LAK on r²SCAN geometries gives a Zn atom (bonded to 4 O; 3.96 Å from the defect) at an O vacancy (charge 0; the missing O was bonded to 1 Ga and 3 Zn; nearest metals Zn at 1.6 Å, Ga at 1.6 Å, Zn at 2.4 Å, Zn at 2.4 Å and Ga at 3.2 Å) in gallium zinc oxide (amorphous, 1 Ga per 5 Zn) (remark: such values missed their lab check; a learned potential made the glass) a ⁶⁷Zn quadrupolar coupling constant C_Q of -13.4 MHz.
r2SCAN predicts that a Zn atom (bonded to 4 O; 3.81 Å from the defect) at an O vacancy holding one H (charge +1; as H on metal; the missing O was bonded to 2 In and 1 Zn; nearest metals Zn at 2.0 Å, In at 2.1 Å, In at 2.5 Å, Zn at 2.8 Å and Zn at 3.2 Å) in indium zinc oxide (amorphous, 1 In per 5 Zn) (remark: such values missed their lab check; a learned potential made the glass; the sign means little, as η is near 1) has a ⁶⁷Zn quadrupolar coupling constant C_Q of -24.5 MHz and a quadrupole asymmetry parameter η of 0.96.
LAK on r²SCAN geometries gives a Zn atom (bonded to 4 O and 1 H; to 4 O without the defect; 1.72 Å from the defect) at interstitial H (charge -1; as H on metal; nearest metals Zn at 1.7 Å, Zn at 1.7 Å, Zn at 3.1 Å, Zn at 3.1 Å and Zn at 3.3 Å) in amorphous oxide with a metal composition of In:Ga:Zn = 1:3:6 (remark: such values missed their lab check; a learned potential made the glass; usually not the lowest form at this charge) a ⁶⁷Zn quadrupolar coupling constant C_Q of 12.7 MHz.
HSE06 on r²SCAN geometries predicts that a Zn atom (with a share of the trapped electrons; neighbours O at 1.96 and 2.01 Å; nearest metal Zn at 2.45 Å; 1.54 Å from the defect) at an O vacancy with one H 3.9 Å away (charge -1; as H on metal; the missing O was bonded to 1 Ga and 3 Zn; the metals nearest to the vacant site are Zn at 1.5 Å, Zn at 1.6 Å, Zn at 1.8 Å, Zn at 2.0 Å and Zn at 3.3 Å) in amorphous Ga-Zn oxide (Ga:Zn = 1:2) (remark: such values missed their lab check; a learned potential made the glass; metals trap two of the electrons, and in HSE06 such forms are almost never as stable as charge +1) has a ⁶⁷Zn quadrupolar coupling constant C_Q of 44.8 MHz and a quadrupole asymmetry parameter η of 0.30.
LAK on r²SCAN geometries predicts that a Zn atom (bonded to 4 O and 1 H; to 4 O without the defect; 1.79 Å from the defect) at interstitial H (charge -1; as H on metal; nearest metals Zn at 1.6 Å, Zn at 1.8 Å, Zn at 2.5 Å, In at 2.9 Å and Zn at 3.3 Å) in indium zinc oxide (amorphous, 1 In per 2 Zn) (remark: such values missed their lab check; a learned potential made the glass; usually not the lowest form at this charge) has a ⁶⁷Zn quadrupolar coupling constant C_Q of 20.4 MHz.
HSE06 on r²SCAN geometries predicts that a Zn atom (bonded to 5 O; 2.76 Å from the defect) at an O vacancy holding two H (charge +2; as one H on metal and a hydroxyl; the missing O was bonded to 1 In and 2 Ga; nearest metals Ga at 1.9 Å, In at 2.1 Å, Ga at 2.5 Å, In at 3.1 Å and Ga at 3.5 Å) in amorphous oxide with a metal composition of In:Ga:Zn = 2:3:1 (remark: such values missed their lab check; a learned potential made the glass; the sign means little, as η is near 1) has a ⁶⁷Zn quadrupolar coupling constant C_Q of 16.9 MHz.
r2SCAN predicts that a Zn atom (bonded to 5 O; 2.73 Å from the defect) at an O vacancy with one H 2.2 Å away (charge -1; as H on metal; the missing O was bonded to 1 In and 3 Zn; the metals nearest to the vacant site are Zn at 1.6 Å, In at 1.9 Å, Zn at 2.1 Å, Zn at 2.2 Å and Zn at 3.2 Å) in amorphous In-Zn oxide (In:Zn = 1:3) (remark: such values missed their lab check; a learned potential made the glass; the structure isn't a minimum in HSE06; it may ionize in a larger cell; metals trap two of the electrons, and in HSE06 such forms are almost never as stable as charge +1) has a ⁶⁷Zn quadrupolar coupling constant C_Q of 12.1 MHz and a quadrupole asymmetry parameter η of 0.58.
r2SCAN gives a Zn atom (bonded to 4 O; 3.58 Å from the defect) at an O vacancy holding one H (charge +1; as H on metal; the missing O was bonded to 2 In and 2 Zn; nearest metals Zn at 1.8 Å, In at 2.0 Å, In at 2.5 Å, Zn at 2.7 Å and In at 3.5 Å) in amorphous oxide with a metal composition of In:Ga:Zn = 2:1:3 (remark: such values missed their lab check; a learned potential made the glass) a ⁶⁷Zn quadrupolar coupling constant C_Q of 20.9 MHz and a quadrupole asymmetry parameter η of 0.54.